* ThPu2C2 [R-3m]: r²SCAN atomic volume 22 Å³ per atom
* intermetallic MgPd2Zn [P4/mmm]: r²SCAN reflectance at a wavelength of 450 nm 53 %, reflectance at a wavelength of 550 nm 59 %, reflectance at a wavelength of 633 nm 65 %, reflectance at a wavelength of 650 nm 67 %
* C4H8N4O2 [P-1]: r2SCAN+rVV10 distance between the nearest hydrogen and oxygen atoms 0.98 Å, distance between the nearest hydrogen and nitrogen atoms 1.01 Å, distance between the nearest carbon and hydrogen atoms 1.08 Å, distance between the nearest carbon and oxygen atoms 1.28 Å, distance between the nearest carbon and nitrogen atoms 1.32 Å
* RbZnUTe3 (rubidium zinc uranium telluride) [P21/m]: r2SCAN+rVV10 net spin moment 0.5 Bohr magnetons per atom
* FrK2PdF5 (francium potassium palladium fluoride) [P4/mbm]: r²SCAN mean Bader charge on francium atoms 0.92 e, mean Bader charge on potassium atoms 0.89 e, mean Bader charge on palladium atoms 1.04 e, mean Bader charge on fluorine atoms -0.75 e
* Rb3K3Se4S2 [P-62m]: r2SCAN+rVV10 atomic volume 35 Å³ per atom
* RbK3S2 (rubidium potassium sulfide) [Pmc21]: r2SCAN+rVV10 electron effective mass along the b axis 0.33 mₑ, effective mass of electrons along the crystallographic c axis 0.33 mₑ, m_e* along a 0.35 mₑ
* ZrFe5B2 [Immm]: r²SCAN ΔH_f -0.3 eV/atom